Computed values

At the DFT (PBE) level, the (100) surface of ZrSnTe (space group P4/nmm) (10.3 Å film) shows an electronic density of states near the Fermi level (within about 0.2 eV) of 0.450 states/eV per atom.
At the PBE+D3 level, a (10-10)-oriented GaAl5N6 surface (space group P31m, No. 157) (14.1 Å thick film) (remark: doubtful: it includes the strain energy of another functional's geometry) shows a surface energy of 2.52 J m⁻².